[PET-OMat-S (machine-learned potential)] NaCN (R3m): formation energy = -0.19 eV per atom; vs experimental value: NaCN (III): formation enthalpy -21.46 kcal/mol
[PET-OMAD-S (machine-learned potential)] Ti6CdSn (Pmm2): formation energy = -0.17 eV per atom
[DFT (r2SCAN)] NbWCo10 (P312, No. 149): formation energy = 0.13 eV per atom
[DFT (r2SCAN)] TiMoIrO9 (P4mm): formation energy = -1.47 eV per atom
[DFT (r2SCAN)] KPbCoH6 (Cm): formation energy = -0.05 eV per atom
[rev-vdW-DF2] Al2SnSi3O11 (P1, No. 1): formation energy = -2.71 eV per atom
[optB88-vdW] FeIr2Al3 (P4/mmm, No. 123) (remark: doubtful: it includes the strain energy of another functional's geometry): formation energy = -0.75 eV per atom
[DFT (PBEsol)] LaZnAlGaSn (P4mm, No. 99): formation energy = -0.41 eV per atom
[rev-vdW-DF2] Zr2Se3Te (C2/m, No. 12): formation energy = -1.24 eV per atom
[DFT (PBEsol)] Ga4Al4P5As3 (Pmm2, No. 25): formation energy = -0.44 eV per atom
[r²SCAN+rVV10] Au7Ge (Fm-3m): formation energy = 0.08 eV per atom
[DFT (r2SCAN)] PbHgSe2 (P3m1, No. 156): formation energy = -0.42 eV per atom
[MACE-MPA-0 (machine-learned potential)] AsSb3S3Te3 (Pm) (remark: doubtful: it includes the strain energy of another functional's geometry): formation energy = -0.11 eV per atom
[mBEEF] Hf2FeCo6 (C2/m) (remark: doubtful: it includes the strain energy of another functional's geometry): formation energy = -0.27 eV per atom
[DFT (PBEsol)] LaYCN2O2 (P3m1, No. 156): formation energy = -2.18 eV per atom
[PBEsol+D3(BJ)] Na2La2AsCl5 (I4/mmm, No. 139): formation energy = -1.91 eV per atom
[PET-MAD-S 1.6 (machine-learned potential)] BaMgF4 (Cmcm, No. 63): formation energy = -4.05 eV per atom
[rev-vdW-DF2] Mg2AsN3 (Cmc21) (remark: doubtful: it includes the strain energy of another functional's geometry): formation energy = -0.56 eV per atom
[PET-MAD-S 1.6 (machine-learned potential)] Pb3ZnS2Se2 (R3m, No. 160): formation energy = -0.63 eV per atom
[rVV10] C5H2BrI2N (P21/c, No. 14): formation energy = 0.01 eV per atom
[DFT (PBEsol)] Ti4N2O5 (I4cm, No. 108): formation energy = -2.55 eV per atom
[r²SCAN+rVV10] PbWS2Se2 (C2/m, No. 12): formation energy = -0.37 eV per atom
[PET-OMAD-S (machine-learned potential)] Ag8Sn (I4/mmm, No. 139): formation energy = -0.01 eV per atom
[DFT-LDA] HfPd2Cu (P4/mmm): formation energy = -0.51 eV per atom
[TM] Sr2YRuO6 (C2/m) (remark: doubtful: it includes the strain energy of another functional's geometry): formation energy = -2.57 eV per atom
[AM05] Y2Hf3TiRh6 (I4mm, No. 107) (remark: doubtful: it includes the strain energy of another functional's geometry): formation energy = -0.79 eV per atom
[DFT (r2SCAN)] Au7Ag2 (P-31m, No. 162): formation energy = -0.04 eV per atom
[DFT (PBEsol)] Zr2CrN (P63/mmc) (remark: not the ground state): formation energy = -0.66 eV per atom
[rev-vdW-DF2] Mo2WSe6 (C2/m, No. 12): formation energy = -0.42 eV per atom
[DFT (PBEsol)] TaW5Ti (Fmm2, No. 42): formation energy = -0.05 eV per atom
[N12] Zn3Se2Te (P31m, No. 157): formation energy = -0.54 eV per atom
[PET-OMAD-S (machine-learned potential)] BeHgGeSe4 (I-4, No. 82): formation energy = -0.38 eV per atom